Compound; Symmetry; Case; Functional; Molecular H2O adsorption energy (DFT, r2SCAN) [eV]
Ti4MoCo3; P4/mmm; (110) surface; r²SCAN; -0.90
Ni3Si2(100) surface; No. 63; -; r²SCAN; -0.49
Ir4Ge5(112) surface; No. 116; -; r²SCAN; -0.71
Ga6Ag7Te13(001) surface; No. 5; -; r²SCAN; -0.42
Ni7Co(211) surface; No. 225; -; r²SCAN; -0.70
AlAuPd8(121) surface; No. 83; -; r²SCAN; -0.50
CaCoPt4AuSn; P4/mmm; (112) surface; r²SCAN; -0.84
WGe(001) surface; No. 123; -; r²SCAN; -0.27